Relaxed structures from a DFT study of interstitial O near the interface of orthorhombic HfO2(100) on amorphous SiO2

They can include metastable forms and reference structures, such as a clean host or a free molecule. Learned potentials proposed many of the starting structures, and made any amorphous part.

A periodic cell (Hf50O175Si37), relaxed in r2SCAN:
262
Lattice="11.2608 0 0 0.0512 11.2991 0 0 0 25.829" pbc="T T T"
O 9.637 7.979 0.003
O 11.152 10.229 0.021
O 6.701 1.078 0.133
O 2.866 6.018 0.156
O 4.927 7.645 0.209
O 9.266 1.905 0.294
O 0.335 6.766 0.319
O 7.23 8.845 0.269
O 4.845 4.136 0.418
O 2.439 10.917 0.382
Hf 2.402 1.84 0.943
Hf 9.073 4.114 0.945
Hf 1.085 4.961 0.953
Hf 3.54 9.295 1.081
Hf 11.249 8.582 1.176
Hf 5.873 2.788 1.348
Hf 4.614 5.875 1.275
Hf 6.803 10.692 1.25
Hf 10.423 0.613 1.43
Hf 8.193 7.379 1.399
O 8.754 10.7 1.741
O 4.22 1.587 1.782
O 10.866 3.679 1.835
O 6.554 6.171 1.858
O 1.851 8.413 1.88
O 0.951 1.086 2.449
O 7.673 3.313 2.408
O 2.019 3.387 2.432
O 5.325 10.046 2.402
O 9.897 7.898 2.545
O 3.219 5.559 2.649
O 8.862 5.582 2.564
O 4.155 7.874 2.635
O 6.461 1.012 2.712
O 11.001 10.189 2.659
O 0.725 6.096 2.935
O 5.293 3.974 3.034
O 7.484 8.607 3
O 3.022 10.662 3.02
O 9.768 1.61 3.112
Hf 4.599 0.503 3.6
Hf 0.269 2.833 3.605
Hf 7.034 5.086 3.631
Hf 2.423 7.292 3.598
Hf 9.244 9.655 3.702
Hf 7.916 1.803 4.004
Hf 3.418 4.047 4.003
Hf 10.271 6.275 4.002
Hf 5.633 8.553 3.959
Hf 1.263 10.837 3.971
O 3.48 1.944 4.461
O 10.302 4.208 4.505
O 5.799 6.487 4.463
O 1.248 8.743 4.479
O 8.048 11.039 4.507
O 0.505 1.282 5.024
O 7.267 3.548 5.039
O 9.53 8.068 5.037
O 5.042 10.314 5.031
O 2.743 5.799 5.097
O 1.674 3.527 5.208
O 8.44 5.785 5.184
O 3.919 8.05 5.23
O 10.673 10.338 5.224
O 6.148 1.288 5.3
O 9.114 2.002 5.742
O 4.635 4.23 5.72
O 0.183 6.505 5.708
O 6.899 8.774 5.693
O 2.443 11.025 5.725
Hf 0.096 8.596 6.226
Hf 2.3 1.782 6.273
Hf 9.086 4.057 6.267
Hf 4.545 6.322 6.254
Hf 6.831 10.848 6.266
Hf 10.32 0.62 6.597
Hf 5.817 2.864 6.637
Hf 1.369 5.111 6.639
Hf 8.073 7.368 6.56
Hf 3.647 9.635 6.616
O 10.919 3.975 7.14
O 6.388 6.151 7.068
O 1.926 8.488 7.112
O 8.65 10.704 7.114
O 4.121 1.695 7.191
O 0.826 1.128 7.594
O 9.886 7.903 7.607
O 7.586 3.466 7.677
O 3.157 5.624 7.673
O 5.424 10.194 7.684
O 8.76 5.648 7.801
O 4.278 7.93 7.831
O 11.037 10.158 7.761
O 6.535 1.16 7.948
O 2.001 3.357 7.902
O 9.725 1.87 8.336
O 0.77 6.21 8.342
O 7.487 8.342 8.34
O 5.243 3.905 8.431
O 3.074 10.751 8.373
Hf 9.231 9.564 8.786
Hf 0.187 2.876 8.909
Hf 6.913 5.234 8.876
Hf 2.507 7.375 8.859
Hf 4.763 0.607 8.961
Hf 1.217 10.755 9.134
Hf 10.173 6.363 9.164
Hf 7.878 2.088 9.276
Hf 3.423 3.995 9.334
Hf 5.668 8.652 9.304
O 1.204 8.691 9.632
O 8.654 0.2 9.668
O 5.626 6.537 9.664
O 10.263 4.324 9.802
O 7.702 10.464 9.892
O 3.528 1.913 9.975
O 0.553 1.193 10.102
O 2.713 5.777 10.235
O 9.533 8.09 10.225
O 10.688 10.261 10.332
O 5.002 10.411 10.334
O 7.228 3.742 10.408
O 8.362 5.938 10.373
O 3.831 8.124 10.495
O 6.249 1.382 10.588
O 1.586 3.495 10.593
O 11.252 6.513 11.007
O 9.116 2.241 11.124
O 4.607 4.24 11.06
O 6.731 8.734 11.081
O 2.216 10.804 11.1
Hf 4.44 6.353 11.424
Hf 0.111 8.602 11.42
Hf 2.157 1.536 11.483
Hf 9.01 4.262 11.484
Hf 10.026 0.436 11.586
Hf 6.593 10.841 11.739
Hf 1.236 5.235 11.828
Hf 8.174 7.498 11.837
Hf 5.897 3.018 12.099
O 6.34 6.24 12.177
Hf 3.337 9.459 12.245
O 1.812 8.199 12.276
O 8.43 11.042 12.361
O 10.818 3.982 12.49
O 0.306 1.484 12.611
O 3.002 5.781 12.807
O 3.432 0.998 12.943
O 9.841 8.164 12.859
O 10.935 10.308 12.901
O 8.747 5.772 12.978
O 6.027 1.218 13.109
O 4.599 7.688 13.139
O 1.905 3.295 13.234
O 7.463 3.747 13.221
O 5.112 10.313 13.165
Si 0.295 2.881 13.4
O 4.552 3.398 13.589
Si 6.065 7.144 13.574
O 7.266 8.179 13.575
Si 4.72 0.497 13.8
O 0.793 5.84 13.75
Si 10.293 9.272 13.982
Si 7.793 5.103 14.14
O 2.684 9.862 14.117
Si 2.271 6.12 14.293
Si 3.164 3.515 14.365
O 6.448 5.932 14.632
O 0.298 8.707 14.797
O 11.006 2.713 14.858
Si 1.875 8.923 15.13
O 9.163 9.621 15.09
O 2.894 4.893 15.156
O 2.541 7.44 15.155
O 4.712 0.686 15.42
O 2.815 2.359 15.455
O 8.702 4.953 15.464
O 0.372 0.309 15.944
Si 11.024 1.779 16.175
Si 4.047 1.851 16.367
O 9.476 7.356 16.395
O 4.994 3.179 16.524
O 9.467 1.586 16.568
Si 9.179 8.947 16.582
Si 9.39 5.772 16.693
O 1.809 9.527 16.654
O 10.792 5.032 17.042
Si 0.574 10.466 17.111
O 0.548 2.631 17.303
O 7.447 3.103 17.262
O 7.758 9.152 17.387
O 10.423 9.669 17.358
Si 5.994 3.61 17.721
Si 8.643 2.194 17.814
O 3.628 1.421 17.878
Si 11.046 3.817 18.1
O 6.058 5.182 18.129
O 8.601 5.581 18.075
O 0.913 11.287 18.468
O 7.997 0.976 18.642
O 9.68 3.114 18.666
Si 7.055 8.918 18.859
O 5.534 2.773 19.025
Si 7.311 5.82 18.979
O 5.441 9.063 19.147
Si 4.231 1.872 19.334
O 0.675 4.313 19.326
O 7.295 7.39 19.277
O 1.261 6.898 19.665
Si 8.409 0.106 19.934
O 7.777 9.949 19.875
Si 0.328 10.943 19.934
O 10.041 11.287 20.005
O 4.712 0.561 20.121
O 0.52 9.363 20.072
O 3.277 2.677 20.387
O 7.459 5.068 20.395
Si 1.155 5.434 20.352
O 3.065 8.735 20.385
Si 1.533 8.231 20.552
Si 4.675 8.789 20.573
O 2.624 5.118 20.918
O 0.993 0.475 21.103
O 7.961 0.912 21.235
O 5.073 4.379 21.182
O 5.178 7.435 21.312
Si 3.563 3.925 21.419
O 0.167 5.514 21.638
Si 4.687 0.187 21.701
Si 6.575 4.633 21.673
O 5.066 9.917 21.676
O 1.072 7.928 22.081
O 3.259 0.44 22.35
O 7.212 3.278 22.254
Si 7.229 1.682 22.41
Si 1.689 0.68 22.53
O 5.738 1.077 22.545
O 6.492 5.785 22.813
Si 0.444 6.609 22.807
Si 5.451 7.029 22.861
O 3.386 3.691 23.019
O 1.4 2.158 23.129
O 4.07 6.694 23.617
O 1.225 10.9 23.637
O 10.344 6.761 23.658
O 6.158 8.23 23.717
O 8.094 1.411 23.757
O 1.601 6.192 23.84
Si 2.522 2.858 24.114
Si 2.807 6.952 24.634
O 3.318 1.738 24.942
O 2.635 8.481 25.135
Si 10.138 6.431 25.246
Si 5.86 8.682 25.221
Si 1.139 11.072 25.225
Si 7.9 1.924 25.25
O 1.879 3.578 25.478
O 10.634 4.78 25.499
O 7.407 3.423 25.607
O 5.187 10.106 25.611
O 0.584 1.24 25.752
O 8.593 5.885 25.792

A periodic cell (Hf50O175Si37), relaxed in r2SCAN:
262
Lattice="11.2608 0 0 0.0512 11.2991 0 0 0 25.829" pbc="T T T"
O 11.138 10.223 0.008
O 6.697 1.071 0.15
O 2.868 6.007 0.132
O 4.927 7.637 0.193
O 9.261 1.904 0.291
O 0.335 6.753 0.307
O 7.23 8.837 0.256
O 4.845 4.125 0.413
O 2.428 10.905 0.365
Hf 2.392 1.827 0.94
Hf 9.066 4.103 0.941
Hf 1.088 4.952 0.953
Hf 3.534 9.285 1.057
Hf 11.246 8.571 1.155
Hf 6.801 10.674 1.247
Hf 4.606 5.868 1.262
Hf 10.414 0.608 1.422
Hf 5.861 2.777 1.353
Hf 8.193 7.367 1.383
O 8.756 10.691 1.728
O 4.213 1.571 1.772
O 10.859 3.671 1.827
O 6.545 6.178 1.857
O 1.844 8.4 1.863
O 0.939 1.074 2.441
O 7.663 3.298 2.413
O 2.006 3.372 2.429
O 5.305 10.02 2.361
O 9.896 7.884 2.531
O 3.187 5.542 2.616
O 8.851 5.574 2.557
O 4.14 7.844 2.61
O 11.003 10.174 2.642
O 6.443 0.996 2.741
O 0.711 6.083 2.934
O 5.28 3.976 3.025
O 7.488 8.616 2.973
O 3.013 10.646 2.992
O 9.752 1.602 3.108
Hf 4.57 0.485 3.591
Hf 0.245 2.83 3.599
Hf 7.029 5.073 3.623
Hf 2.405 7.276 3.587
Hf 9.265 9.636 3.68
Hf 5.632 8.506 3.902
Hf 7.907 1.79 4.022
Hf 3.403 4.053 3.988
Hf 10.259 6.257 4.002
Hf 1.256 10.822 3.958
O 3.487 1.959 4.438
O 5.773 6.45 4.443
O 10.279 4.201 4.498
O 1.25 8.726 4.475
O 8.07 11.024 4.474
O 0.499 1.272 5.006
O 7.246 3.537 5.04
O 9.53 8.063 5.033
O 5.07 10.265 4.959
O 2.729 5.796 5.089
O 1.652 3.537 5.196
O 8.425 5.788 5.193
O 3.924 8.026 5.207
O 10.711 10.325 5.216
O 6.157 1.25 5.385
O 6.894 8.696 5.645
O 9.136 1.998 5.746
O 4.624 4.248 5.712
O 0.156 6.49 5.716
O 2.478 11.036 5.68
Hf 2.269 1.801 6.237
Hf 0.077 8.582 6.242
Hf 6.871 10.725 6.19
Hf 9.057 4.048 6.288
Hf 4.564 6.319 6.258
Hf 3.647 9.608 6.537
Hf 10.334 0.612 6.588
Hf 5.796 2.897 6.63
Hf 1.361 5.116 6.647
Hf 8.111 7.374 6.582
O 8.762 10.585 7.021
O 6.408 6.206 7.089
O 1.924 8.456 7.078
O 4.036 1.723 7.17
O 10.893 3.948 7.151
O 0.855 1.111 7.585
O 9.882 7.908 7.629
O 5.36 10.287 7.599
O 7.6 3.428 7.679
O 3.145 5.662 7.665
O 7.246 0.744 7.816
O 8.752 5.659 7.819
O 4.3 7.966 7.821
O 11.029 10.148 7.804
O 1.984 3.392 7.923
O 6.138 1.561 8.322
O 0.779 6.229 8.346
O 7.496 8.571 8.303
O 2.986 10.652 8.33
O 9.782 1.713 8.425
O 5.21 4.027 8.385
Hf 2.52 7.418 8.84
Hf 0.186 2.881 8.932
Hf 6.924 5.188 8.886
Hf 9.205 9.7 8.859
Hf 4.438 0.529 8.954
Hf 10.185 6.396 9.16
Hf 1.161 10.793 9.16
Hf 3.424 4.052 9.341
Hf 5.702 8.7 9.286
Hf 7.967 1.912 9.448
O 1.224 8.719 9.646
O 5.709 6.608 9.675
O 10.275 4.333 9.804
O 3.535 1.977 10.012
O 0.64 1.239 10.113
O 8.375 11.211 10.065
O 2.74 5.837 10.236
O 9.575 8.145 10.2
O 5.179 10.484 10.255
O 7.292 3.728 10.4
O 8.392 5.974 10.376
O 10.714 10.327 10.359
O 3.895 8.193 10.505
O 1.608 3.546 10.623
O 6.362 1.457 10.867
O 6.997 8.947 10.944
O 11.26 6.535 11.011
O 4.659 4.295 11.051
O 2.329 10.85 11.076
O 9.186 2.234 11.161
Hf 4.468 6.388 11.417
Hf 0.144 8.617 11.422
Hf 2.16 1.577 11.533
Hf 9.02 4.297 11.482
Hf 9.949 0.401 11.675
Hf 1.252 5.27 11.846
Hf 8.217 7.551 11.809
Hf 6.739 10.939 11.773
O 6.381 6.354 12.146
Hf 5.915 3.034 12.168
O 1.841 8.214 12.277
Hf 3.365 9.479 12.282
O 10.826 4.013 12.502
O 0.293 1.493 12.615
O 8.468 11.096 12.68
O 3.033 5.809 12.819
O 9.872 8.178 12.858
O 11 10.291 12.911
O 3.463 1.039 12.971
O 8.779 5.817 12.972
O 4.62 7.743 13.137
O 5.154 10.374 13.098
O 7.491 3.805 13.227
O 6.075 1.285 13.287
O 1.892 3.303 13.259
Si 0.277 2.892 13.404
O 7.28 8.29 13.513
O 4.531 3.445 13.61
Si 6.103 7.232 13.553
Si 4.75 0.519 13.829
O 0.816 5.876 13.76
Si 10.331 9.269 13.996
Si 7.829 5.162 14.136
O 2.713 9.875 14.142
Si 2.297 6.137 14.306
Si 3.151 3.522 14.395
O 6.497 6.023 14.608
O 0.333 8.699 14.813
O 10.978 2.712 14.859
O 9.198 9.604 15.103
O 2.88 4.902 15.181
O 2.583 7.455 15.169
Si 1.905 8.93 15.155
O 4.659 0.632 15.46
O 2.806 2.362 15.478
O 8.714 4.977 15.467
O 0.377 0.305 15.935
Si 11.021 1.772 16.171
Si 4.029 1.826 16.386
O 9.502 7.356 16.425
O 5.001 3.139 16.532
O 9.472 1.564 16.583
Si 9.201 8.946 16.599
Si 9.405 5.771 16.709
O 1.828 9.539 16.674
O 10.803 5.026 17.053
Si 0.585 10.476 17.116
O 0.554 2.624 17.292
O 7.456 3.085 17.28
O 7.772 9.15 17.39
O 10.44 9.673 17.375
Si 5.996 3.58 17.729
Si 8.653 2.178 17.829
O 3.601 1.418 17.9
Si 11.059 3.804 18.102
O 6.058 5.156 18.129
O 8.605 5.563 18.08
O 0.859 0.013 18.466
O 8.009 0.962 18.661
O 9.695 3.101 18.674
Si 7.064 8.907 18.858
O 5.532 2.75 19.036
Si 7.31 5.802 18.975
O 5.451 9.062 19.146
Si 4.221 1.86 19.349
O 0.7 4.298 19.321
O 7.289 7.373 19.261
O 1.278 6.89 19.656
Si 8.42 0.085 19.948
O 7.794 9.925 19.881
Si 0.34 10.944 19.932
O 0.549 9.363 20.046
O 10.051 11.27 20.028
O 4.693 0.542 20.129
Si 1.169 5.426 20.345
O 3.276 2.667 20.409
O 7.461 5.057 20.395
O 3.08 8.722 20.395
Si 1.544 8.224 20.544
Si 4.69 8.781 20.574
O 2.633 5.115 20.925
O 1.011 0.476 21.095
O 5.08 4.364 21.187
O 7.96 0.88 21.251
O 5.199 7.422 21.301
Si 3.568 3.921 21.43
O 0.167 5.508 21.62
Si 4.685 0.172 21.709
Si 6.583 4.617 21.674
O 5.083 9.905 21.681
O 1.058 7.926 22.067
O 7.226 3.262 22.248
O 3.261 0.409 22.37
Si 7.227 1.667 22.414
Si 1.693 0.673 22.529
O 5.73 1.078 22.543
O 6.5 5.768 22.815
Si 0.439 6.601 22.791
Si 5.461 7.015 22.851
O 3.392 3.693 23.031
O 1.41 2.153 23.125
O 4.073 6.687 23.598
O 10.341 6.741 23.645
O 1.204 10.896 23.626
O 6.17 8.215 23.706
O 8.081 1.394 23.767
O 1.602 6.185 23.818
Si 2.526 2.852 24.116
Si 2.808 6.942 24.612
O 3.318 1.73 24.945
O 2.632 8.47 25.114
Si 10.137 6.412 25.234
Si 5.861 8.675 25.205
Si 1.125 11.065 25.214
Si 7.89 1.916 25.256
O 1.876 3.568 25.48
O 10.631 4.766 25.495
O 7.396 3.414 25.609
O 5.188 10.1 25.585
O 0.575 1.234 25.744
O 8.588 5.87 25.782
O 9.635 7.963 25.815

A periodic cell (Hf50O175Si37), relaxed in r2SCAN:
262
Lattice="11.2608 0 0 0.0512 11.2991 0 0 0 25.829" pbc="T T T"
O 11.138 10.223 0.008
O 6.697 1.071 0.15
O 2.867 6.007 0.131
O 4.927 7.637 0.192
O 9.261 1.904 0.291
O 0.335 6.753 0.305
O 7.23 8.838 0.256
O 4.845 4.126 0.412
O 2.427 10.905 0.364
Hf 2.391 1.827 0.94
Hf 9.066 4.103 0.94
Hf 1.088 4.952 0.952
Hf 3.534 9.285 1.057
Hf 11.246 8.571 1.155
Hf 6.8 10.674 1.247
Hf 4.606 5.868 1.261
Hf 10.413 0.608 1.422
Hf 5.861 2.777 1.352
Hf 8.192 7.367 1.382
O 8.755 10.691 1.728
O 4.213 1.571 1.772
O 10.859 3.671 1.827
O 6.544 6.178 1.856
O 1.844 8.4 1.862
O 0.938 1.074 2.441
O 7.662 3.299 2.412
O 2.005 3.372 2.429
O 5.304 10.02 2.361
O 9.896 7.884 2.531
O 3.186 5.542 2.614
O 8.85 5.574 2.556
O 4.139 7.844 2.61
O 11.003 10.174 2.641
O 6.442 0.996 2.741
O 0.71 6.083 2.933
O 5.279 3.977 3.024
O 7.488 8.616 2.973
O 3.012 10.647 2.991
O 9.752 1.602 3.107
Hf 4.569 0.485 3.591
Hf 0.245 2.83 3.599
Hf 7.029 5.074 3.623
Hf 2.404 7.276 3.586
Hf 9.264 9.636 3.68
Hf 5.632 8.506 3.902
Hf 7.907 1.79 4.022
Hf 3.403 4.054 3.987
Hf 10.258 6.257 4.002
Hf 1.255 10.822 3.958
O 3.486 1.96 4.438
O 5.773 6.45 4.443
O 10.278 4.201 4.497
O 1.25 8.727 4.475
O 8.069 11.024 4.474
O 0.499 1.272 5.006
O 7.246 3.537 5.04
O 9.53 8.063 5.032
O 5.069 10.266 4.959
O 2.729 5.797 5.088
O 1.652 3.538 5.196
O 8.424 5.789 5.192
O 3.924 8.027 5.206
O 10.711 10.325 5.216
O 6.157 1.25 5.385
O 6.893 8.696 5.645
O 9.135 1.998 5.746
O 4.624 4.249 5.712
O 0.156 6.49 5.715
O 2.477 11.036 5.68
Hf 2.268 1.801 6.236
Hf 0.077 8.583 6.242
Hf 6.871 10.725 6.191
Hf 9.057 4.049 6.287
Hf 4.564 6.319 6.258
Hf 3.647 9.608 6.537
Hf 10.333 0.612 6.588
Hf 5.795 2.898 6.63
Hf 1.361 5.117 6.647
Hf 8.11 7.375 6.582
O 8.761 10.586 7.021
O 6.407 6.207 7.089
O 1.924 8.457 7.078
O 4.036 1.723 7.17
O 10.893 3.949 7.151
O 0.855 1.111 7.585
O 9.882 7.909 7.629
O 5.359 10.288 7.599
O 7.599 3.428 7.678
O 3.145 5.663 7.665
O 7.246 0.745 7.816
O 8.752 5.66 7.819
O 4.3 7.966 7.822
O 11.029 10.148 7.804
O 1.984 3.392 7.923
O 6.138 1.562 8.322
O 0.778 6.229 8.345
O 7.496 8.572 8.303
O 2.985 10.652 8.33
O 9.782 1.713 8.425
O 5.21 4.028 8.385
Hf 2.52 7.418 8.84
Hf 0.185 2.881 8.932
Hf 6.924 5.188 8.886
Hf 9.204 9.7 8.859
Hf 4.438 0.529 8.954
Hf 10.185 6.396 9.16
Hf 1.161 10.794 9.16
Hf 3.424 4.052 9.341
Hf 5.702 8.7 9.287
Hf 7.966 1.912 9.448
O 1.223 8.72 9.646
O 5.709 6.609 9.675
O 10.275 4.333 9.803
O 3.535 1.978 10.012
O 0.64 1.24 10.113
O 8.375 11.212 10.066
O 2.74 5.838 10.236
O 9.574 8.146 10.2
O 5.179 10.485 10.255
O 7.292 3.729 10.4
O 8.392 5.974 10.376
O 10.714 10.328 10.36
O 3.895 8.194 10.506
O 1.608 3.547 10.623
O 6.362 1.457 10.868
O 6.997 8.947 10.944
O 11.26 6.536 11.011
O 4.659 4.295 11.051
O 2.329 10.851 11.077
O 9.187 2.235 11.161
Hf 4.468 6.388 11.418
Hf 0.144 8.618 11.422
Hf 2.16 1.578 11.533
Hf 9.02 4.298 11.482
Hf 9.949 0.401 11.676
Hf 1.253 5.271 11.846
Hf 8.217 7.552 11.809
Hf 6.739 10.94 11.774
O 6.38 6.354 12.147
Hf 5.916 3.035 12.169
O 1.841 8.215 12.277
Hf 3.364 9.479 12.283
O 10.826 4.014 12.501
O 0.294 1.494 12.615
O 8.468 11.097 12.68
O 3.033 5.81 12.82
O 9.872 8.178 12.858
O 10.999 10.291 12.912
O 3.463 1.04 12.972
O 8.779 5.818 12.972
O 4.62 7.743 13.137
O 5.153 10.375 13.098
O 7.491 3.806 13.227
O 6.074 1.285 13.288
O 1.893 3.304 13.259
Si 0.278 2.893 13.403
O 7.279 8.291 13.513
O 4.532 3.446 13.611
Si 6.104 7.232 13.553
Si 4.749 0.519 13.83
O 0.815 5.877 13.76
Si 10.33 9.27 13.996
Si 7.829 5.162 14.136
O 2.712 9.875 14.142
Si 2.297 6.138 14.306
Si 3.151 3.523 14.395
O 6.498 6.024 14.609
O 0.332 8.7 14.814
O 10.979 2.715 14.858
O 9.197 9.604 15.103
O 2.879 4.903 15.181
O 2.582 7.456 15.17
Si 1.904 8.931 15.156
O 4.657 0.632 15.46
O 2.806 2.364 15.478
O 8.716 4.978 15.467
O 0.377 0.306 15.933
Si 11.022 1.773 16.169
Si 4.028 1.826 16.387
O 9.502 7.356 16.427
O 5.002 3.138 16.535
O 9.473 1.566 16.581
Si 9.2 8.946 16.598
Si 9.406 5.771 16.71
O 1.826 9.541 16.675
O 10.804 5.027 17.055
Si 0.583 10.478 17.116
O 0.555 2.625 17.29
O 7.456 3.083 17.283
O 7.771 9.151 17.39
O 10.438 9.676 17.374
Si 5.996 3.577 17.732
Si 8.656 2.176 17.829
O 3.599 1.418 17.901
Si 11.06 3.804 18.102
O 6.058 5.153 18.132
O 8.604 5.561 18.08
O 0.852 0.019 18.464
O 8.016 0.958 18.66
O 9.698 3.1 18.674
Si 7.064 8.906 18.857
O 5.533 2.745 19.038
Si 7.31 5.8 18.976
O 5.451 9.061 19.146
Si 4.219 1.858 19.35
O 0.703 4.296 19.321
O 7.29 7.372 19.26
O 1.28 6.888 19.655
Si 8.421 0.082 19.95
O 7.794 9.923 19.881
Si 0.341 10.943 19.931
O 0.557 9.363 20.038
O 10.052 11.263 20.037
O 4.688 0.538 20.129
Si 1.17 5.424 20.345
O 3.277 2.666 20.411
O 7.463 5.057 20.397
O 3.083 8.718 20.397
Si 1.546 8.222 20.542
Si 4.692 8.779 20.575
O 2.634 5.115 20.926
O 1.015 0.475 21.093
O 7.958 0.88 21.25
O 5.081 4.363 21.188
O 5.204 7.421 21.302
Si 3.57 3.92 21.431
O 0.168 5.507 21.619
Si 4.685 0.17 21.709
Si 6.585 4.617 21.675
O 5.085 9.903 21.681
O 1.054 7.927 22.064
O 7.227 3.262 22.25
O 3.261 0.405 22.374
Si 7.227 1.667 22.413
Si 1.693 0.672 22.529
O 5.729 1.079 22.541
O 6.501 5.767 22.817
Si 0.438 6.602 22.789
Si 5.463 7.015 22.852
O 3.394 3.693 23.032
O 1.412 2.153 23.124
O 4.074 6.688 23.597
O 10.34 6.741 23.645
O 1.202 10.896 23.626
O 6.172 8.214 23.706
O 8.08 1.392 23.766
O 1.602 6.188 23.815
Si 2.526 2.852 24.116
Si 2.809 6.943 24.611
O 3.318 1.73 24.945
O 2.632 8.471 25.113
Si 10.137 6.412 25.233
Si 5.861 8.675 25.205
Si 1.124 11.066 25.213
Si 7.89 1.915 25.255
O 1.876 3.568 25.479
O 10.631 4.766 25.495
O 7.396 3.414 25.607
O 5.188 10.1 25.584
O 0.574 1.234 25.744
O 8.588 5.87 25.782
O 9.635 7.962 25.815
